When the H-decorated Si dangling-bond defect (two Si-Si back bonds, one Si-O back bond) close to the Si(001)-Al2O3 interface (0.6 Å into the Si from interface 2, the lower (001) face of Si against Al2O3) is calculated with r2SCAN (remark: one site in one model; a lower structure may be missing; the same calculation in HSE06 missed its lab check), the binding energy Eb (> 0 if bound) with respect to the H interstitial 7.9 Å deep in Si, for EF at the Si VBM is 2.27 eV, the binding energy EB (reference: H interstitial 7.9 Å into the Si, EF = (EC + EV)/2 in Si, positive means bound) is 2.55 eV and the E_bind w.r.t. interstitial H lying 7.9 Å into the Si (εF = E_CBM of Si, positive if exothermic) is 2.14 eV.
We ran HSE06 on a near-interface Si DB (three Si back bonds) with extra H in HfO2/Si(001) (0.7 Å into the Si from interface 2, the lower (001) face of Si against HfO2) (remark: one site in one model; a lower structure may be missing; this method missed its lab check) and found that its binding energy Eb (> 0 if bound) with respect to the H interstitial 7.9 Å deep in Si, for EF at the Si VBM is 1.99 eV, its binding energy EB (reference: H interstitial 7.9 Å into the Si, EF = (EC + EV)/2 in Si, positive means bound) is 2.04 eV and its E_bind w.r.t. interstitial H lying 7.9 Å into the Si (εF = E_CBM of Si, positive if exothermic) is 1.40 eV.